Q: What does r2SCAN+rVV10 give for Mg2Cr3MoTe8 [R-3m]?
A: The largest atom-resolved magnetic moment is 3.21 Bohr magnetons, the volume magnetization μ0M is 0.36 T and the magnetic energy difference ΔE = E_other − EFM (lowest-energy other order) is 18 meV per magnetic atom.